Calculated properties

crystal  symmetry  theory  remark  formation energy [eV/atom]  expt.
GaP  P-6m2  GGA-PBEsol  -  0.1  GaP (F-43m): formation enthalpy = -101 kJ/mol
half-Heusler ZrRuTe  -  WC  -  -0.7  -
rhombohedral Ca$_{2}$ScIO$_{6}$  R3  BLYP  doubtful: it includes the strain energy of another functional's geometry  -2.2  -
hexagonal BaTiAs$_{2}$  P6$_{3}$/mmc  MS-PBEl  -  -0.9  -